DFT results

Task: estimate the PBEsol+SOC result for the (001) surface of CuZn2P2O8 in P-1 (6.1 Å film) (remark: doubtful: it includes the strain energy of another functional's geometry).
Answer: surface energy 0.28 J/m²

Task: estimate the PBEsol result for ordered Mg0.2Hg0.4Zn0.4Se(100) surface in I-4m2 (4.2 Å film).
Answer: surface energy 0.27 J/m²

Q: What does r2SCAN+SOC give for Sc3Au2Ga4(001) surface in C2/m (14.6 Å film) (remark: doubtful: it includes the strain energy of another functional's geometry)?
A: The surface energy is 1.14 J/m².

Q: What does HSE06 give for the (100) facet of chromium diphosphide (CrP2) in C2/m (17.6 Å film) (remark: doubtful: it includes the strain energy of another functional's geometry)?
A: The surface energy is 1.74 J/m².

Task: estimate the EAM (force field) result for Ta5W4(110) surface in I4/mmm (6.8 Å film).
Answer: surface energy 2.15 J/m²

Task: estimate the EAM (force field) result for PdNi4(110) surface in I4/m (12.0 Å film).
Answer: surface energy 2.03 J/m²

Q: What does r2SCAN+D3(BJ) give for Bi2InO4F(010) surface in C2/m (6.8 Å film)?
A: The surface energy is 0.99 J/m².

Task: estimate the HSE06 result for Y2Cu2O5(100) surface in C2/m (5.7 Å film) (remark: doubtful: it includes the strain energy of another functional's geometry).
Answer: surface energy 0.75 J/m²

Q: What does BEEF-vdW give for Sn5GeSe6(010) surface in C2/m (6.2 Å film) (remark: doubtful: it includes the strain energy of another functional's geometry)?
A: The surface energy is 0.45 J/m².

Task: estimate the r2SCAN+rVV10 result for Sc3PdGe3(100) surface in C2/m (9.5 Å film).
Answer: surface energy 1.72 J/m²

Q: What does HSE12s give for the (111) surface of WO2 in Fm-3m (14.1 Å film) (remark: doubtful: it includes the strain energy of another functional's geometry)?
A: The surface energy is 1.04 J/m².

Task: estimate the r2SCAN result for ordered Ba0.5Ca0.5AgZn(11-20) surface in P-3m1 (9.3 Å film).
Answer: surface energy 0.71 J/m²

Task: estimate the SevenNet-0 (machine-learned potential) result for NbWPd2Si2(010) surface in P2_1/m (7.4 Å film).
Answer: surface energy 1.69 J/m²

Task: estimate the PBEsol result for beta-calcium nitride(10-10) surface (5.3 Å film).
Answer: surface energy 1.22 J/m²

Task: estimate the r2SCAN result for B19 MoRh(001) surface (9.6 Å film).
Answer: surface energy 2.35 J/m²

Task: estimate the PBEsol result for SrMg2Rh(001) surface in Cmcm (12.0 Å film).
Answer: surface energy 0.80 J/m²

Q: What does r2SCAN+SOC give for Y2ScZn(110) surface in P4mm (12.1 Å film) (remark: doubtful: it includes the strain energy of another functional's geometry)?
A: The surface energy is 1.09 J/m².

Q: What does r2SCAN give for Rh5Pd(110) surface in P4/mmm (5.7 Å film)?
A: The surface energy is 2.41 J/m².

Task: estimate the HSE06 result for Ta2Se3(010) surface in P2_1/m (8.4 Å film) (remark: doubtful: it includes the strain energy of another functional's geometry).
Answer: surface energy 0.87 J/m²

Q: What does PBEsol give for L21 NbNi2Sn(110) surface (6.5 Å film)?
A: The surface energy is 1.65 J/m².

Q: What does r2SCAN+SOC give for Ba3Pd2Ga2(100) surface in Immm (10.9 Å film) (remark: doubtful: it includes the strain energy of another functional's geometry)?
A: The surface energy is 0.61 J/m².

Q: What does LDA give for the (11-20) surface of Hg4ZnSe2Te3 in R3m (4.4 Å film) (remark: doubtful: it includes the strain energy of another functional's geometry)?
A: The surface energy is 0.20 J/m².

Q: What does r2SCAN give for InAu3Sn(100) surface in Pmmn (7.4 Å film)?
A: The surface energy is 0.64 J/m².

Q: What does r2SCAN give for the (110) surface of NiCuZnAl in F-43m (6.1 Å film)?
A: The surface energy is 1.54 J/m².

Q: What does PBEsol give for ZnAl(100) surface in P4/nmm (9.8 Å film)?
A: The surface energy is 1.00 J/m².

Q: What does HSE06 give for Zr2NiS4(010) surface in Cm (3.6 Å film)?
A: The surface energy is 0.63 J/m².

Task: estimate the r2SCAN+D3(BJ) result for the (100) surface of CsK2AsO4 in I-42m (12.7 Å film).
Answer: surface energy 0.48 J/m²

Q: What does r2SCAN give for Ca3MgIn4(110) surface in P4/mmm (10.5 Å film) (remark: doubtful: the cells may differ in a second way, such as a distortion that only some of them made, so their differences needn't come from the stated change)?
A: The surface energy is 0.60 J/m².

Task: estimate the HSE06 result for ordered PbSe0.6Te0.4(010) surface in Immm (12.5 Å film).
Answer: surface energy 0.11 J/m²

Task: estimate the r2SCAN result for HfH2Se2(010) surface in C2/m (11.4 Å film).
Answer: surface energy 0.49 J/m²

Q: What does vdW-DF3-opt1 give for Cu3In2(0001) surface in P-3m1 (21.5 Å film) (remark: doubtful: it includes the strain energy of another functional's geometry)?
A: The surface energy is 1.11 J/m².

Q: What does PET-OMat-S (machine-learned potential) give for Co6Ga5Ge(010) surface in Cmmm (12.1 Å film)?
A: The surface energy is 1.14 J/m².